Computed values

When interstitial H in 2H-SiC (P63mc) is calculated with r²SCAN with HSE06 band edges, the zero-phonon line (ZPL) for electron capture at q = 0 is 1.86 eV, the relaxation energy for electron capture in charge state 0 is 0.65 eV, the avg. phonon energy (e⁻ capture at q = 0) is 92 meV, the Huang–Rhys factor S (lower bound, electron capture, q = 0) is 7.1, the classical barrier for electron capture by multiphonon emission at a center of charge 0 is 0.56 eV and the emission maximum assuming radiative electron capture by a center of charge 0 is 1.21 eV.
We ran r²SCAN+rVV10 with HSE06 band edges on a Se interstitial (Se_{i}) in olivine-type Ca2Se4Si and found that its no-phonon line energy for hole trapping by the defect in charge state -2 is 2.12 eV, its Franck-Condon shift d_FC for capture of a hole by a center of charge -2 is 0.69 eV, its mean phonon energy of the q → q + 1 hole-capture transition with q = -2 is 20 meV, its classical barrier ΔE_b for non-radiative hole capture in the -2 charge state is 0.75 eV, its peak photon energy emitted if hole capture by the -2 charge state is radiative is 1.43 eV and its 300 K emission peak width (FWHM) for capture of a VBM hole by the -2 charge state is 0.45 eV.
When Sn substituting for In (Sn_{In}) in Ag2AlInSe4 (No. 82) is calculated with r²SCAN+rVV10 with HSE06 band edges, the no-phonon line energy for hole trapping by the defect in charge state 0 is 1.30 eV, the Franck-Condon shift d_FC for capture of a hole by a center of charge 0 is 0.32 eV, the mean phonon energy of the q → q + 1 hole-capture transition with q = 0 is 25 meV, the lower bound on the Huang–Rhys factor S for hole capture in charge state 0 is 12.9, the classical barrier ΔE_b for non-radiative hole capture in the 0 charge state is 0.75 eV and the peak photon energy emitted if hole capture by the 0 charge state is radiative is 0.98 eV.
We ran r²SCAN with HSE06 band edges on a S antisite on the Hg site (S_{Hg}) in HgMg3S4 (No. 215) and found that its zero-phonon line (ZPL) for electron capture at q = +1 is 2.02 eV, its relaxation energy for electron capture in charge state +1 is 0.77 eV, its avg. phonon energy (e⁻ capture at q = +1) is 31 meV, its Huang–Rhys factor S (lower bound, electron capture, q = +1) is 24.6, its classical barrier for electron capture by multiphonon emission at a center of charge +1 is 0.50 eV and its emission maximum assuming radiative electron capture by a center of charge +1 is 1.25 eV.
When a La antisite on the Ag site (La_{Ag}) in AgLaOTe (No. 129) is calculated with r²SCAN with HSE06 band edges, the no-phonon line energy for hole trapping by the defect in charge state +1 is 1.32 eV, the Franck-Condon shift d_FC for capture of a hole by a center of charge +1 is 0.43 eV, the mean phonon energy of the q → q + 1 hole-capture transition with q = +1 is 15 meV, the lower bound on the Huang–Rhys factor S for hole capture in charge state +1 is 29.0, the classical barrier ΔE_b for non-radiative hole capture in the +1 charge state is 0.47 eV and the peak photon energy emitted if hole capture by the +1 charge state is radiative is 0.90 eV.
We ran r²SCAN+rVV10 with HSE06 band edges on Co on Ca's site in Ba2CaBi2 (Cmc21) and found that its no-phonon line energy for hole trapping by the defect in charge state -1 is 0.81 eV, its Franck-Condon shift d_FC for capture of a hole by a center of charge -1 is 0.21 eV, its mean phonon energy of the q → q + 1 hole-capture transition with q = -1 is 12 meV, its lower bound on the Huang–Rhys factor S for hole capture in charge state -1 is 16.7, its classical barrier ΔE_b for non-radiative hole capture in the -1 charge state is 0.45 eV and its peak photon energy emitted if hole capture by the -1 charge state is radiative is 0.61 eV.
When Sn substituting for Bi (Sn_{Bi}) in Bi2O6Te (No. 14) is calculated with r²SCAN with HSE06 band edges, the zero-phonon line (ZPL) for electron capture at q = 0 is 2.51 eV, the relaxation energy for electron capture in charge state 0 is 1.16 eV, the avg. phonon energy (e⁻ capture at q = 0) is 49 meV, the Huang–Rhys factor S (lower bound, electron capture, q = 0) is 23.8, the classical barrier for electron capture by multiphonon emission at a center of charge 0 is 0.39 eV and the emission maximum assuming radiative electron capture by a center of charge 0 is 1.35 eV.
When Se substituting for As (Se_{As}) in löllingite (As2Fe) is calculated with r²SCAN with HSE06 band edges, the zero-phonon line (ZPL) for electron capture at q = +1 is 0.68 eV, the relaxation energy for electron capture in charge state +1 is 0.14 eV, the avg. phonon energy (e⁻ capture at q = +1) is 31 meV, the Huang–Rhys factor S (lower bound, electron capture, q = +1) is 4.4, the classical barrier for electron capture by multiphonon emission at a center of charge +1 is 0.52 eV and the emission maximum assuming radiative electron capture by a center of charge +1 is 0.54 eV.
We ran r²SCAN with HSE06 band edges on an Y vacancy (V_{Y}) in YAG (Al5O12Y3) and found that its zero-phonon line (ZPL) for electron capture at q = -2 is 3.53 eV, its relaxation energy for electron capture in charge state -2 is 1.29 eV, its avg. phonon energy (e⁻ capture at q = -2) is 66 meV, its Huang–Rhys factor S (lower bound, electron capture, q = -2) is 19.4, its classical barrier for electron capture by multiphonon emission at a center of charge -2 is 0.97 eV and its emission maximum assuming radiative electron capture by a center of charge -2 is 2.24 eV.
We ran r²SCAN with HSE06 band edges on a N interstitial (N_{i}) in CaCuN (No. 131) (remark: further charges may be stable) and found that its no-phonon line energy for hole trapping by the defect in charge state -1 is 0.69 eV, its Franck-Condon shift d_FC for capture of a hole by a center of charge -1 is 0.13 eV, its peak photon energy emitted if hole capture by the -1 charge state is radiative is 0.56 eV and its 300 K emission peak width (FWHM) for capture of a VBM hole by the -1 charge state is 0.19 eV.
When Zr substituting for Er (Zr_{Er}) in ErNaS2 (No. 166) is calculated with r²SCAN with HSE06 band edges (remark: further charges may be stable), the no-phonon line energy for hole trapping by the defect in charge state 0 is 2.38 eV, the Franck-Condon shift d_FC for capture of a hole by a center of charge 0 is 0.46 eV, the mean phonon energy of the q → q + 1 hole-capture transition with q = 0 is 33 meV, the lower bound on the Huang–Rhys factor S for hole capture in charge state 0 is 13.9, the classical barrier ΔE_b for non-radiative hole capture in the 0 charge state is 2.00 eV and the peak photon energy emitted if hole capture by the 0 charge state is radiative is 1.92 eV.
We ran r²SCAN with HSE06 band edges on P on Ga's site in Ga3AlP4 (P-43m) and found that its zero-phonon line (ZPL) for electron capture at q = +2 is 1.23 eV, its relaxation energy for electron capture in charge state +2 is 0.23 eV, its avg. phonon energy (e⁻ capture at q = +2) is 38 meV, its Huang–Rhys factor S (lower bound, electron capture, q = +2) is 6.0, its classical barrier for electron capture by multiphonon emission at a center of charge +2 is 1.11 eV and its emission maximum assuming radiative electron capture by a center of charge +2 is 1.00 eV.
When an Ag vacancy (V_{Ag}) in Ag2AlInO4 (No. 164) is calculated with r²SCAN with HSE06 band edges (remark: further charges may be stable), the zero-phonon line (ZPL) for electron capture at q = 0 is 1.78 eV, the relaxation energy for electron capture in charge state 0 is 0.73 eV, the avg. phonon energy (e⁻ capture at q = 0) is 63 meV, the Huang–Rhys factor S (lower bound, electron capture, q = 0) is 11.6, the classical barrier for electron capture by multiphonon emission at a center of charge 0 is 0.38 eV and the emission maximum assuming radiative electron capture by a center of charge 0 is 1.05 eV.
We ran r²SCAN with HSE06 band edges on Cd substituting for Li (Cd_{Li}) in CLi2N2 (No. 139) and found that its no-phonon line energy for hole trapping by the defect in charge state -1 is 2.85 eV, its Franck-Condon shift d_FC for capture of a hole by a center of charge -1 is 1.43 eV, its peak photon energy emitted if hole capture by the -1 charge state is radiative is 1.42 eV and its 300 K emission peak width (FWHM) for capture of a VBM hole by the -1 charge state is 0.70 eV.
We ran r²SCAN with HSE06 band edges on a Si interstitial (Si_{i}) in moganite (O2Si) (remark: further charges may be stable) and found that its no-phonon line energy for hole trapping by the defect in charge state 0 is 3.97 eV, its Franck-Condon shift d_FC for capture of a hole by a center of charge 0 is 1.48 eV, its peak photon energy emitted if hole capture by the 0 charge state is radiative is 2.48 eV and its 300 K emission peak width (FWHM) for capture of a VBM hole by the 0 charge state is 0.83 eV.
When a Dy vacancy (V_{Dy}) in scheelite-type DyNbO4 is calculated with r²SCAN with HSE06 band edges (remark: further charges may be stable), the zero-phonon line (ZPL) for electron capture at q = -2 is 4.15 eV, the relaxation energy for electron capture in charge state -2 is 1.76 eV, the avg. phonon energy (e⁻ capture at q = -2) is 43 meV, the Huang–Rhys factor S (lower bound, electron capture, q = -2) is 40.7, the classical barrier for electron capture by multiphonon emission at a center of charge -2 is 0.81 eV and the emission maximum assuming radiative electron capture by a center of charge -2 is 2.39 eV.